Simulation summary

Crystal; Space group; System; Theory; Remark; Ionization energy [eV]
ordered In1.5Ga0.5NAs(010) surface; Cm; t_film = 7.7 Å; HISS; -; 5.8
Rb2AgBiCl6(100) surface; I4/m; t_film = 11.0 Å; DFT-HSE06; -; 6.6
LiBaBi; P4/nmm; (100) surface, 14.9 Å film; WC; -; 2.3
Ca3N2; P-3m1; (10-11) surface, 8.9 Å film; MS2; -; 2.5
Ca2MgS3; Immm; (010) surface, 13.8 Å film; DFT-PBEsol; -; 5.0
As2Se3; P-3m1; two-dimensional (2D) nanosheet, 2-layer slab; HSE06+D3; -; 5.5
CdSbO2F; P21/m; sheet, 2 layers; r2SCAN+D3(BJ); -; 6.4
K2TeBr4I2; C2/m; (001) surface, 12.9 Å film; vdW-DF-cx; -; 6.0
Nb3TeI7; P3m1; sheet, 2 layers; rVV10; doubtful; 4.4
SrZrO3(010) surface; C2/c; t_film = 10.0 Å; HSE12; -; 5.8
CsPdBr3(010) surface; C2/m; t_film = 10.7 Å; DFT-PBEsol; -; 6.1
ordered In0.4Al0.6P0.4As0.6(100) surface; C2; t_film = 4.5 Å; DFT-HSE06; -; 5.0
ordered Mg0.5Cd0.5S0.75Se0.25(010) surface; Cm; t_film = 6.2 Å; r2SCAN+D3(BJ)-ATM; -; 6.2
HBiSe2O6; Cmc21; two-dimensional (2D) nanosheet, 2-layer slab; rVV10; doubtful; 5.7
Eu2PBr(11-20) surface; R-3m; t_film = 8.4 Å; DFT-HSE06; -; 3.3
Si2Te; Cmcm; two-dimensional (2D) nanosheet, layer count 1; HLE17; -; 5.4
ordered In0.75Ga0.25P0.75Sb0.25(010) surface; Amm2; t_film = 12.5 Å; DFT-HSE06; -; 4.8
MnSe2O5(001) surface; C2/c; t_film = 12.7 Å; DFT (LDA); -; 5.0
ordered Mg0.4Zn0.6S0.8Se0.2(010) surface; Imm2; t_film = 7.8 Å; HISS; -; 7.0
ordered Cd0.75Hg0.25S0.75Se0.25(010) surface; Cm; t_film = 6.3 Å; vdW-DF2; -; 6.2
BeZnTe2(110) surface; I-42d; t_film = 8.3 Å; WC; -; 5.3
Ag2CdGeSe2Te2(110) surface; Fmm2; t_film = 6.1 Å; DFT-PBEsol; -; 5.2
CoO8Cl2; R-3; sheet, 2 layers; mBEEF; -; 8.2
MgCdHgS3; Imm2; (010) surface, 10.3 Å film; DFT-r2SCAN; -; 6.1